{"formula": "RhAsSe", "sg": "P213", "case": "under biaxial strain of +1.5% in the (111) plane", "xc": "r²SCAN", "elastic strain energy [meV atom⁻¹]": 6.439, "average in-plane stress (tensile positive) [GPa]": 3.770}
{"formula": "TeS2", "sg": "R-3m", "case": "uniaxial ε_[11-20] = +3.6%, ε⊥ = 0", "xc": "r2SCAN+D3(BJ)", "elastic strain energy [meV atom⁻¹]": 9.268, "applied uniaxial stress (σ > 0 for tension) [GPa]": 3.288}
{"formula": "Ga3Al2PAs4", "sg": "R3m", "case": "uniaxial ε_[11-20] = -2.4%, ε⊥ = 0", "xc": "PBEsol", "elastic strain energy [meV atom⁻¹]": 5.752, "applied uniaxial stress (σ > 0 for tension) [GPa]": -3.528}
{"formula": "CaZnP", "sg": "C2/m", "case": "+3% uniaxial strain parallel to [010]", "xc": "r²SCAN", "elastic strain energy [meV atom⁻¹]": 4.334, "applied uniaxial stress (σ > 0 for tension) [GPa]": 2.107}
{"formula": "cubic MgO2", "case": "under biaxial strain of -4.5% in the (001) plane, other dimensions fixed", "xc": "LAK", "elastic strain energy [meV atom⁻¹]": 51.60, "average in-plane stress (tensile positive) [GPa]": -20.69}
{"formula": "GaAl2P3", "sg": "Imm2", "case": "-1% uniaxial strain parallel to [100]", "xc": "r²SCAN", "elastic strain energy [meV atom⁻¹]": 0.942, "applied uniaxial stress (σ > 0 for tension) [GPa]": -1.454}
{"formula": "MgHgZn2S4", "sg": "R3m", "case": "under biaxial strain of -2.4% in the (0001) plane", "xc": "r2SCAN+D4", "elastic strain energy [meV atom⁻¹]": 9.501, "average in-plane stress (tensile positive) [GPa]": -3.005}
{"formula": "BeTe", "sg": "F-43m", "case": "+1.5% biaxial strain in the (111) plane", "xc": "PET-OMAD-S+D3(BJ) (machine-learned potential)", "elastic strain energy [meV atom⁻¹]": 4.223, "average in-plane stress (tensile positive) [GPa]": 2.087}
{"formula": "SrCaS2", "sg": "P4/mmm", "case": "+1.5% biaxial strain in the (001) plane", "xc": "PET-MAD-S 1.6 (machine-learned potential)", "elastic strain energy [meV atom⁻¹]": 4.677, "average in-plane stress (tensile positive) [GPa]": 1.887}
{"formula": "B3N2As", "sg": "I-4m2", "case": "uniaxial ε_[001] = -3.6%, ε⊥ = 0", "xc": "PET-OMAD-S (machine-learned potential)", "elastic strain energy [meV atom⁻¹]": 17.08, "applied uniaxial stress (σ > 0 for tension) [GPa]": -18.44}
{"formula": "Te", "sg": "P3121", "case": "+0.5% uniaxial strain parallel to [0001]", "xc": "r²SCAN", "elastic strain energy [meV atom⁻¹]": 0.113, "applied uniaxial stress (σ > 0 for tension) [GPa]": 0.194}
{"formula": "CsCl-type TiRu", "case": "uniaxial ε_[111] = -4.5%, ε⊥ = 0", "xc": "SevenNet-l3i5 (machine-learned potential)", "elastic strain energy [meV atom⁻¹]": 31.81, "applied uniaxial stress (σ > 0 for tension) [GPa]": -15.99}
{"formula": "Hg4CdSeTe4", "sg": "R3m", "case": "+3.6% shear strain between [11-20] and [0001]", "xc": "GAM", "elastic strain energy [meV atom⁻¹]": 1.512, "shear stress component [GPa]": 0.353}
{"formula": "ZrS3", "sg": "P21/m", "case": "+1% uniaxial strain along [100]", "xc": "LDA", "elastic strain energy [meV atom⁻¹]": 0.673, "applied uniaxial stress (σ > 0 for tension) [GPa]": 1.086}
{"formula": "TaNb3As2P2", "sg": "Cm", "case": "under biaxial strain of -2.4% in the (001) plane", "xc": "MACE-MPA-0 (machine-learned potential)", "elastic strain energy [meV atom⁻¹]": 21.58, "average in-plane stress (tensile positive) [GPa]": -8.924}
{"formula": "Cd3HgS2Te2", "sg": "P3m1", "case": "-1% uniaxial strain along [0001]", "xc": "r2SCAN+rVV10+SOC", "elastic strain energy [meV atom⁻¹]": 0.536, "applied uniaxial stress (σ > 0 for tension) [GPa]": -0.576}
{"formula": "Ca2SF2", "sg": "P-3m1", "case": "strained +4.5% in shear between [0001] and [1-100]", "xc": "LDA", "elastic strain energy [meV atom⁻¹]": 5.612, "shear stress component [GPa]": 2.457}
{"formula": "cotunnite HfO2", "sg": "Pnma", "case": "+1.2% biaxial strain in the (001) plane", "xc": "PBEsol", "elastic strain energy [meV atom⁻¹]": 3.743, "average in-plane stress (tensile positive) [GPa]": 4.993}
{"formula": "HfZrV10", "sg": "C2/m", "case": "+1.6% biaxial strain in the (001) plane, other dimensions held", "xc": "MACE-MPA-0 (machine-learned potential)", "elastic strain energy [meV atom⁻¹]": 6.287, "average in-plane stress (tensile positive) [GPa]": 4.089}
{"formula": "InPS3Se", "sg": "P1", "case": "-3% uniaxial strain parallel to [001]", "xc": "PET-OMAD-S+D3(BJ) (machine-learned potential)", "elastic strain energy [meV atom⁻¹]": 2.678, "applied uniaxial stress (σ > 0 for tension) [GPa]": -1.212}
{"formula": "CdB2O4", "sg": "Cccm", "case": "-0.8% uniaxial strain parallel to [100]", "xc": "PBEsol", "elastic strain energy [meV atom⁻¹]": 0.838, "applied uniaxial stress (σ > 0 for tension) [GPa]": -3.585}
{"formula": "LaScTa2O8", "sg": "C2", "case": "-2% biaxial strain in the (100) plane", "xc": "r²SCAN", "elastic strain energy [meV atom⁻¹]": 9.860, "average in-plane stress (tensile positive) [GPa]": -6.607}
{"formula": "Hf2GeN4", "sg": "I-42d", "case": "-1.2% uniaxial strain along [001]", "xc": "PBEsol", "elastic strain energy [meV atom⁻¹]": 1.461, "applied uniaxial stress (σ > 0 for tension) [GPa]": -3.131}
{"formula": "Ti4RuPd", "sg": "P4/mmm", "case": "-1% biaxial strain in the (001) plane", "xc": "PBEsol", "elastic strain energy [meV atom⁻¹]": 2.607, "average in-plane stress (tensile positive) [GPa]": -2.650}
{"formula": "Ta2Se3", "sg": "P21/m", "case": "under biaxial strain of +2.4% in the (100) plane, other dimensions fixed", "xc": "MACE-MPA-0 (machine-learned potential)", "elastic strain energy [meV atom⁻¹]": 13.41, "average in-plane stress (tensile positive) [GPa]": 4.166}
{"formula": "CuSi2P3", "sg": "Imm2", "case": "under biaxial strain of -2% in the (100) plane", "xc": "PBEsol", "elastic strain energy [meV atom⁻¹]": 9.509, "average in-plane stress (tensile positive) [GPa]": -4.279}
{"formula": "Ca2VAsO7", "sg": "Cm", "case": "+1% uniaxial strain along [100]", "xc": "PBEsol", "elastic strain energy [meV atom⁻¹]": 0.437, "applied uniaxial stress (σ > 0 for tension) [GPa]": 0.973}
{"formula": "K4H2ClBr", "sg": "P2/m", "case": "+1.5% biaxial strain in the (001) plane", "xc": "r2SCAN+D4", "elastic strain energy [meV atom⁻¹]": 1.033, "average in-plane stress (tensile positive) [GPa]": 0.384}
{"formula": "Zn5S2Se2Te", "sg": "R3m", "case": "under biaxial strain of +3% in the (10-10) plane, other dimensions fixed", "xc": "MACE-MPA-0 (machine-learned potential)", "elastic strain energy [meV atom⁻¹]": 16.05, "average in-plane stress (tensile positive) [GPa]": 3.413}
{"formula": "h-MgO", "case": "under biaxial strain of -0.75% in the (11-20) plane", "xc": "PBEsol", "elastic strain energy [meV atom⁻¹]": 0.738, "average in-plane stress (tensile positive) [GPa]": -1.391}
{"formula": "Ba2Zn2AsSbF2", "sg": "P4mm", "case": "-0.5% uniaxial strain parallel to [100]", "xc": "PET-MAD-S 1.6 (machine-learned potential)", "elastic strain energy [meV atom⁻¹]": 0.141, "applied uniaxial stress (σ > 0 for tension) [GPa]": -0.397}
{"formula": "wurtzite ZnTe", "sg": "P63mc", "case": "+1.2% biaxial strain in the (0001) plane", "xc": "Stillinger-Weber (force field)", "elastic strain energy [meV atom⁻¹]": 2.271, "average in-plane stress (tensile positive) [GPa]": 1.074}